Computed values

We ran PBE+D3(BJ) on WReS2Se2 in P3m1 and found that its density of states within about 0.2 eV of the Fermi energy is 0.492 states/eV per atom.
We ran PBEsol on CoNiSb2 in P4mm and found that its density of states within about 0.2 eV of the Fermi energy is 0.776 states/eV per atom and its ⟨v_F⟩ is 3.239 10⁵ m/s.
When rhombohedral Ag₃CoCu₂Sn₂ in R3m is calculated with PBEsol, the density of states within about 0.2 eV of the Fermi energy is 0.580 states/eV per atom, the spin polarisation of the electronic states near the Fermi level is -50.20 % and the largest atomic spin magnetic moment is 1.311 Bohr magnetons.
We ran r2SCAN on hexagonal zirconium monosulfide in P6₃/mmc and found that its density of states within about 0.2 eV of the Fermi energy is 0.392 states/eV per atom.
When SrPtZn in Ima2 is calculated with LDA, the density of states within about 0.2 eV of the Fermi energy is 0.424 states/eV per atom.
We ran PBEsol on orthorhombic CoPtSi₂ in Pmc2₁ (-2.4% strain applied along the [100] axis) and found that its density of states within about 0.2 eV of the Fermi energy is 0.274 states/eV per atom.
We ran PBEsol on cubic C₄HfZr₃ in Pm3̄m (biaxially strained by +2.4% in the (110) plane) and found that its density of states within about 0.2 eV of the Fermi energy is 0.146 states/eV per atom, its strain energy is 22.58 meV per atom and its average of the two in-plane principal stresses (tension taken as positive) is 11.57 GPa.
We ran PBEsol on HfTiS4 in R-3m and found that its density of states within about 0.2 eV of the Fermi energy is 0.412 states/eV per atom.